Task: estimate the derived from the filling of voids (a learned potential's choice of filling) result for triclinic Mo$_{2}$O$_{11}$P$_{2}$ [P-1] (element: Li).
Answer: Li insertion capacity 61 mAh/g

Task: estimate the derived from the filling of voids (a learned potential's choice of filling) result for CaMoO3 [P-1] (element: Li).
Answer: Li insertion capacity 71 mAh/g

Task: estimate the r2SCAN result for CuSeO4 [Cmcm].
Answer: Li insertion capacity 126 mAh/g and average Li intercalation voltage 3.03 V

Q: What does r2SCAN give for tetragonal dysprosium vanadate [I4$_{1}$/amd]?
A: The Li insertion capacity is 94 mAh/g, the average Li intercalation voltage is 1.31 V and the strain ε$_{max}$ after filling with Li is 2.3 %.

Task: estimate the derived from the filling of voids (a learned potential's choice of filling) result for monoclinic FeCdF$_{6}$ [C2] (element: Li).
Answer: Li insertion capacity 93 mAh/g

Task: estimate the r²SCAN+U result for orthorhombic ferric arsenate [Cmcm] (element: Li).
Answer: Li insertion capacity 133 mAh/g

Task: estimate the r²SCAN+U result for monoclinic FeNbO4 [P2/c].
Answer: Li insertion capacity 122 mAh/g, average Li intercalation voltage 2.07 V and strain ε$_{max}$ after filling with Li 4.8 %